First-principles data

Calculations on a freestanding 1.18-nm-thick (001)-oriented thin film of NbAs (I4₁md) (8 atomic layers, unlike faces with the top one Nb-terminated, with 8.3 O atoms/nm² adsorbed in an ordered layer on the top face, 300 K, current along the less conductive in-plane <100> axis) with r2SCAN (remark: not checked against measurements) yield a conductance per unit width in the ballistic limit of 4.56 G₀/nm, a ballistic electrical conductance divided by cross-section area of 0.300 ×10¹⁵ S/m², an area-normalized ballistic conductance relative to bulk of 5.94 and a fraction of bulk conductivity at the same constant scattering time of 5.41.
With harmonic transition-state theory on optB88-vdW//rev-vdW-DF2, we obtain for the surface reaction CH₂C(C)C(C)CH_ads → CH₂CC_ads + CHCC_ads over Ru(101̄1) (remark: the same calculation in rev-vdW-DF2 missed its lab check on barriers) a base-10 logarithm of the forward reaction rate constant in s⁻¹ at 200 °C of 5.1, a base-10 logarithm of the forward reaction rate constant in s⁻¹ at 300 °C of 6.7, a base-10 logarithm of the forward reaction rate constant in s⁻¹ at 400 °C of 7.7 and a log10 of the backward rate constant in site⁻¹ s⁻¹ at 300 °C and unit coverages of 3.6.
Calculations on the aqueous equilibrium [Co(H2O)6]²⁺ + I⁻ ⇌ [CoI(H2O)5]⁺ + H2O with ωB97M-V/SMD//B3LYP-D4 with 12 explicit outer waters (remark: this method missed its lab check; the method's mean absolute error on like measurements is 1.8 log units) yield a log₁₀ K_bind (25 °C) of -1.2 and a standard-state reaction Gibbs free energy (25 °C) of 6.6 kJ/mol.
With r²SCAN+rVV10//rev-vdW-DF2, we obtain for WO₂Cl₂* → WO₂Cl* + Cl* on the Si-terminated tetragonal WSi₂(112) surface (remark: the same calculation in rev-vdW-DF2 missed its lab check; it probably has a faster way to split) a barrier height from the adsorbed reactant to the transition state of 0.78 eV and a transition-state energy relative to the gas-phase reactant of -2.54 eV.
With r²SCAN + Landauer transport, we obtain for the (213̄3) TB in hcp-Os (remark: this method missed its lab check) a Sharvin-corrected specific resistance of 0.907 fΩ m², a ⟨R⟩, average electron reflection probability of 55.5 % and a Landauer G/A of 0.6123 ×10¹⁵ S/m².
With LAK ΔSCF on r²SCAN geometries, we obtain for a metal with a share of the trapped electrons at an O vacancy (charge 0) in amorphous indium gallium zinc oxide with an atomic ratio of In:Ga:Zn = 1:3:2 (remark: not checked against measurements; a learned potential made the glass) a highest In 3d core-level shift among 7 In sites, relative to the mean In 3d binding energy of the defect-free film of 0.10 eV, a site-to-site variation (1σ) in the In 3d core-level shift across the 7 sites where the atom in question is In of 0.24 eV, a Zn 2p BE shift vs. the defect-free film's Zn mean (average of 4 Zn sites) of -0.14 eV, a min. ΔBE(Zn 2p) (4 Zn sites, vs. mean Zn BE of the defect-free film) of -0.21 eV, a highest Zn 2p core-level shift among 4 Zn sites, relative to the mean Zn 2p binding energy of the defect-free film of -0.02 eV and a site-to-site variation (1σ) in the Zn 2p core-level shift across the 4 sites where the atom in question is Zn of 0.08 eV.
Calculations on an O atom (neighbours In at 2.07 Å (which has 5 O), Zn at 2.08 Å (4 O), In at 2.11 Å (6 O), In at 2.18 Å (6 O)) in amorphous indium gallium zinc oxide with an atomic ratio of In:Ga:Zn = 2:1:2 (defect-free, quenched sample 4, 1 eV broadening, energy scale calibrated to ZnO's measured peak) with LAK with a full core hole on r²SCAN geometries (remark: such values missed their lab check; a learned potential made the glass) yield an onset energy of the oxygen K-edge NEXAFS spectrum at the 0.25 Mb level of 531.98 eV, a spectral centroid E_c of the oxygen K-edge absorption in the range 528 to 548 eV of 538.30 eV, an O K-edge XAS peak position (1st of 2 peaks) of 533.9 eV and an energy position of oxygen K-edge XANES peak 2 of 2 of 537.4 eV.
With TASK on r²SCAN geometries, we obtain for hexagonal SiC (4H, P6₃mc) with 1.3×10²¹ Bi atoms/cm³ occupying 2.78% of the C positions (periodic array of neutral dopants, site beside 4 Si (hexagonal), at the undoped r2SCAN lattice, site symmetry 3m, no spin-orbit coupling) (remark: the same calculation in HSE06 missed its lab check; another form is close in energy, and other methods may prefer it) a m*_e,opt of the undoped host in the RBA at matched carrier density of 0.428 m0 and a bare plasma energy for the same number of electrons in the rigid bands of the undoped host of 2.08 eV.
Calculations on Cl_O in amorphous In-Ga-Zn-O (In:Ga:Zn = 3:1:1) (at an O site originally bonded to Zn at 2.00 Å, Zn at 2.06 Å, In at 2.12 Å, In at 2.21 Å, Fermi level at the conduction band minimum, against ½Cl2 and ½O2) with HSE06 (relaxed in HSE06) (remark: a learned potential made the glass; not checked against measurements; one site in one model) yield a formation energy in charge state +1 of 1.52 eV.
Calculations on the etch step (*O)3SiF + H2(g) → (*O)2SiHF + *OH (H2 breaking the Si-O back bond) on α-cristobalite SiO₂ cut along the (101) plane and hydroxylated to 4.9 Q³ Si–OH groups per nm² (1.63 nm² cell) with transition-state theory on HSE06-D3(BJ)//r²SCAN+rVV10 with a ωB97M-V cluster correction (remark: r2SCAN+rVV10 missed its lab check on barriers) yield a log10 of the forward rate per vacant site (s⁻¹) from the gas at a reactant partial pressure of 1 Torr and 25 °C of -40.6, a log10 of the forward rate per vacant site (s⁻¹) from the gas at a reactant partial pressure of 1 Torr and 250 °C of -21.5 and a log10 of the forward rate per vacant site (s⁻¹) from the gas at a reactant partial pressure of 1 Torr and 600 °C of -11.4.
Calculations on Ge replacing Ta next to a Ta vacancy defect (Ge_Ta–v_Ta) in WC-type TaN (in the lowest form on its migration path) with PBEsol (remark: a rival form or path lies close; not checked against measurements) yield a defect relaxation volume of -2.2 Å^3.
Calculations on MoF* on F-precovered Mo(321), 5.4 F nm⁻² (1.11 nm² cell) with rev-vdW-DF2 (remark: the layer rearranges into a higher form than its reference, and a lower one may exist) yield a d_min(Mo_ads-Mo_surf) of 2.50 angstrom and a Mo-F bond length of the adsorbed species of 1.88 angstrom.